DFT results

We ran r2SCAN meta-GGA on the (110) surface of CaSnO2S [P4mm] (ending in half a plane of O over CaSnS, from the bulk band edges) and found that its VBM depth below vacuum is 7.21 eV. When La_Mo in rhombohedral La6MoO12 [R-3] is calculated with r2SCAN with HSE06 band edges (remark: further charges may be stable), the 0–0 transition energy for electron capture starting from charge state -2 is 2.76 eV, the Franck–Condon shift for electron capture at charge -2 is 0.81 eV, the average phonon energy for electron capture in charge state -2 is 49 meV, the lower bound on the Huang–Rhys factor S for electron capture in charge state -2 is 16.5, the classical barrier for nonradiative electron capture in the -2 charge state is 1.19 eV and the emission peak energy for radiative electron capture in charge state -2 is 1.96 eV. When N_Se in rhombohedral MgGa2Se2S2 [R-3m] is calculated with HSE06 hybrid DFT, the transition level (+/−) above Ev is 0.68 eV and the transition level (+/−) below Ec is 1.70 eV. When K_Si in 3C-SiC [F-43m] is calculated with HSE06 hybrid DFT, the donor level (+/0) above Ev is 1.40 eV, the donor level (+/0) below Ec is 0.82 eV, the acceptor level (0/−) above Ev is 1.92 eV and the acceptor level (0/−) below Ec is 0.31 eV. When Be_Zn in cubic ZnBe3Se4 [P-43m] (in the growth that favours it most) is calculated with r2SCAN with HSE06 band edges (remark: Its formation energy is below zero at every Fermi level, so either the crystal takes up this defect in bulk, or a competing phase that would limit it isn't listed), the formation energy for EF in the middle of the band gap is -0.17 eV. When Si as a dilute alloying solute in orthorhombic WTe2 [Pmn21] is calculated with r2SCAN+rVV10 (remark: it replaces Te), the dissolution energy at saturation is 1.28 eV and the solute misfit volume is -0.2 Å³ per solute atom. We ran r2SCAN meta-GGA on Ni as a dilute alloying solute in tetragonal Co4Pt5 [I4/mmm] (remark: it replaces Co) and found that its dissolution energy at saturation is -0.10 eV, its solute misfit volume is 0.9 Å³ per solute atom and its solute magnetic moment is 0.9 μB. We ran r2SCAN with HSE06 band edges on H_i in KTP-type RbTiO(PO4) and found that its 0–0 transition energy for hole capture starting from charge state 0 is 3.99 eV, its Franck-Condon shift dFC for capture of a hole by a center of charge 0 is 0.57 eV, its ⟨ħω⟩ (h⁺ capture, initial q = 0) is 95 meV, its lower bound on the Huang–Rhys factor S for hole capture in charge state 0 is 6.0, its classical activation barrier to radiationless hole capture at a centre of charge 0 is 5.10 eV and its luminescence band maximum for radiative capture of a hole by the defect with charge 0 is 3.42 eV. When Cd_i in cubic Cd3BeTe4 [P-43m] (in the growth that favours it most) is calculated with r2SCAN+rVV10 with HSE06 band edges, the defect formation energy at the valence band maximum (q = +2) is -0.09 eV, the defect formation energy at the valence band maximum (q = +1) is 0.88 eV, the defect formation energy at the valence band maximum (q = 0) is 1.92 eV, the defect formation energy at the valence band maximum (q = -1) is 4.28 eV and the defect formation energy at the valence band maximum (q = -2) is 6.68 eV. We ran r2SCAN with HSE06 band edges on F_O in tetragonal CaCu2O4 [I41/a] and found that its 0–0 transition energy for hole capture starting from charge state 0 is 1.58 eV, its Franck-Condon shift dFC for capture of a hole by a center of charge 0 is 0.11 eV, its luminescence band maximum for radiative capture of a hole by the defect with charge 0 is 1.47 eV and its spectral width of the emission at T = 300 K (h⁺ capture, initial q = 0) is 0.18 eV. When the (100) surface of goethite (FeO(OH)) [Pnma] (ending in O over H, from the bulk band edges) is calculated with r2SCAN+U, the E_vac − E_CBM is 4.46 eV. When Sr_Hf-Ta_Hf in polar orthorhombic HfO2 [Pca21] is calculated with PBE0 (remark: some electrons of Sr_Hf–Ta_Hf(-4) may be the host's own; some electrons of Sr_Hf–Ta_Hf(-5) may be the host's own; Sr_Hf–Ta_Hf(-5) may not be converged), the transition level (4−/5−) above Ev is 6.10 eV. When C on Sb's site in La3Cu3Sb4 [I-43d] (in the growth that favours it most) is calculated with r2SCAN with HSE06 band edges, the defect formation energy at the valence band maximum (q = +1) is 4.57 eV, the defect formation energy at the valence band maximum (q = 0) is 4.33 eV and the defect formation energy at the valence band maximum (q = -1) is 4.38 eV. When F_O in zeta-Nb2O5 (site 8f at 0.11 0.45 0.97) is calculated with HSE06 hybrid DFT (remark: further charges may be stable), the donor level (+/0) above Ev is 3.65 eV and the donor level (+/0) below Ec is 0.45 eV. When S vacancy in BiInS3 [P21/m] (site 2e at 0.75 0.25 0.48) is calculated with r2SCAN+rVV10 with HSE06 band edges (remark: further charges may be stable), the 300 K emission peak width (FWHM) for capture of a CBM electron by the +1 charge state is 0.39 eV. When the triclinic CsBi2Br7 (010) surface [P-1] (terminated by Br over Br and Cs) is calculated with r2SCAN+rVV10, the half the trace of the surface stress tensor (tensile positive) is 0.1 N/m.